* Yb4Ru7Sb6 (space group Im-3m): r²SCAN average Bader charge of Yb 1.48 e, average Bader charge of Ru -0.59 e, average Bader charge of Sb -0.30 e
* FeNi5Pt2 (space group I4/mmm): r²SCAN magnitude of m$_s$(Fe) with SOC 3.20 μB, magnitude of m$_s$(Ni) with SOC 0.84 μB, magnitude of m$_s$(Pt) with SOC 0.22 μB, total spin magnetization with SOC 7.33 μB per formula unit
* LaCuZn2 (space group Cmcm): r²SCAN CIELAB lightness L* 84, CIE a* -2, CIE 1976 b* coordinate 3, metric chroma C*$_{ab}$ 4
* C6H10MnN8O (space group P-1): r2SCAN+rVV10 Curie temperature T$_C$ 80 K, magnetic transition temperature from mean-field theory (MFT) 184 K, paramagnetic Curie–Weiss temperature -191 K
* TlSnVBr$_6$ (space group P312): r2SCAN+U+rVV10 average on-site plus induced spin moment μ$_s$ per V 2 μB
* Pd$_3$Sn$_2$Sb (space group Cmcm), 121Sb Mössbauer spectrum: r²SCAN Sb Mössbauer isomer shift with respect to InSb 0.11 mm/s, Sb quadrupole coupling constant -1.21 mm/s, antimony electric field gradient (V$_{zz}$) 2.76 ×10²¹ V/m², asymmetry parameter of the electric field gradient at Sb 0.29
* CsOsIrP2 (space group I-4m2): r²SCAN unscreened Drude plasma frequency ħω_p 2.81 eV, unscreened plasma energy (minimum over polarisation directions) 0.59 eV, lowest-energy plasmon 0.86 eV, photon-energy span of the clear window above the plasmon 0.00 eV, solar-weighted absorptance of an optically thick sample 64 %, T$_{vis}$ of a 10 nm film 36 %
* MnHf$_3$Se$_8$ (space group R$\bar{3}$m): r2SCAN+rVV10 manganese electric field gradient (V$_{zz}$) -1.52 ×10²¹ V/m², asymmetry parameter of the electric field gradient at Mn 0.00, modulus of the manganese nuclear quadrupole coupling e²Qq/h 12.1 MHz, highest-frequency Mn NQR line 3.63 MHz, hafnium electric field gradient (V$_{zz}$) -5.19 ×10²¹ V/m², asymmetry parameter of the electric field gradient at Hf 0.71
* HfTiSnC (space group P6$_3$mc), 119Sn Mössbauer spectrum: r²SCAN Sn isomer shift relative to CaSnO$_3$ or SnO$_2$ 2.03 mm/s, Sn Mössbauer ΔE$_Q$ 2.40 mm/s, tin electric field gradient (V$_{zz}$) -29.0 ×10²¹ V/m², asymmetry parameter of the electric field gradient at Sn 0.00
* RbPbMgCl$_6$ (space group P$\bar{3}$1c): r2SCAN+rVV10 magnitude of m$_s$(Pb) with SOC 0.19 μB
* La$_5$PdTe$_2$ (space group Pbam): r2SCAN+rVV10 E$_{form}$ -1.08 eV per atom
* Nb$_5$Cu$_4$Ge$_4$ (space group I4/m): r²SCAN Re(ε) at 633 nm 3.8, imaginary part of the dielectric function at 633 nm 20